{"compound": "hexagonal Cr2GaC (chromium gallium carbide)", "space_group": "P63/mmc, No. 194", "system": "dilute Ir dopant", "method": "r2SCAN", "remark": "it replaces Ga; with a chemical potential of -0.42 eV for the replaced atom", "heat of solution from its element [eV]": -0.05}
{"compound": "monoclinic Cr5Se8 (chromium selenide)", "space_group": "C2/m, No. 12", "system": "(001) surface plane, top layer 2 Se, then 3 Cr and, on the other side, top layer 2 Se, then 2 Cr", "method": "r2SCAN", "mean surface energy [J/m²]": 0.70, "mean tensile surface stress averaged over directions [N/m]": 0.3}
{"compound": "monoclinic HfO2", "space_group": "P21/c, No. 14", "system": "nearest-neighbor H_i–Y_Hf pair", "method": "HSE06", "binding energy (positive if they attract) (Y_Hf(0) + H_i(+1) → Y_Hf–H_i(+1)) [eV]": 0.20, "binding energy (positive if they attract) (Y_Hf(-1) + H_i(+1) → Y_Hf–H_i(0)) [eV]": 0.40, "binding energy (positive if they attract) (Y_Hf(-1) + H_i(-1) → Y_Hf–H_i(-2)) [eV]": -0.08}
{"compound": "Pt", "space_group": "Fm-3m", "system": "(110) surface, ending in half a plane of Pt over Pt", "method": "r2SCAN", "surface energy [J/m²]": 1.90, "measured": "Pt (Fm-3m): mean surface energy = 2.28 J/m² (solid at melting point)"}